Calculated properties

Within DFT (PBEsol), V_Pt^0 (site 2 of 5) in CrRhPt14 (space group P4/mmm, #123) (32 atoms/cell) (remark: doubtful) is found to have a net spin moment of the cell of 4.813 μB and a largest spin moment on one atom of 2.666 μB.

Within r2SCAN meta-GGA, Cu_i^0 in LaCrF6 (space group Fm-3m, #225) (32 atoms/cell) (remark: doubtful: two programs disagree under PBEsol) is found to have a net spin moment of the cell of 13 μB.